According to r²SCAN+rVV10, (cyclopentadienyl)tris(dimethylamido)hafnium adsorbed on a full inhibitor layer of diethyl sulfide (bound by Et2S → C4H9S* + ½ H2; 2.7 per nm²) on clean (111) surface of copper (1.48 nm² cell) (remark: not checked against measurements) has a ΔE_ads for the molecularly adsorbed state (negative = stable) of -0.74 eV.
According to rev-vdW-DF2//r²SCAN+rVV10, RuO4 adsorbed on a full inhibitor layer of 1,2,4-triazole (bound by triazole → C2H3N3*; 3.8 per nm²) on clean (0001) surface of ruthenium (1.57 nm² cell) (remark: not checked against measurements) has a ΔE_ads for the molecularly adsorbed state (negative = stable) of -2.24 eV.
According to rev-vdW-DF2//r²SCAN+rVV10, bis(ethylcyclopentadienyl)ruthenium adsorbed on a full inhibitor layer of butyl(dimethylamino)dimethylsilane (bound by SiMe2(nBu)(NMe2) + H* → SiC6H15* + C2H7N; 2.1 per nm²) on amorphous SiO2 with 4.1 OH per nm² (1.45 nm² cell) (remark: not checked against measurements; one patch of a glass that a learned potential made; the slab has a lower form) has a ΔE_ads for the molecularly adsorbed state (negative = stable) of -0.68 eV.
At the HSE06-D3(BJ)//r²SCAN+rVV10 level, HfI4 adsorbed on amorphous Si3N4 with 4.3 NH2 and 4.3 NH per nm² (1.16 nm² cell) (remark: not checked against measurements; includes a surface proton's move; one patch of a glass that a learned potential made; the slab has a lower form) shows a ΔE_ads for the molecularly adsorbed state (negative = stable) of -2.91 eV.